DFT results

Compound, Case, Theory, Remark, Quadrupole coupling eQVzz/h of ⁷⁵As [MHz], Net spin on the atom (in its Voronoi cell) [electrons]
GaAs (gallium arsenide), "complex of a substitutional oxygen impurity at the arsenic site and a substitutional silicon impurity at the gallium site, charge -1, spin 1/2, about Cs symmetry, nucleus: As with 4 Ga at 2.43 to 2.53 Å, 2.53 Å from the atom with the most spin, mean of 2 alike", r²SCAN on HSE06 geometries, this charge is never the stable one, -38.4, 0.039